At the HSE06 hybrid DFT level, a phosphorus atom occupying an oxygen lattice site (PO) in α-quartz SiO2 in P3_221, trigonal (μ_tot(q = +4) = 1 μB, μ_tot(q = +3) = 0 μB, q = +3 in a metastable atomic configuration) (remark: it has rearranged away from the named sites; one charge is never the lowest (negative U); a lower electronic state was found; an unsure charge correction; such values missed their lab check) shows an emission FWHM at 0 K for electron capture in charge state +4 of 0.61 eV and a PL FWHM (0 K, hole capture, initial charge +3) of 0.62 eV.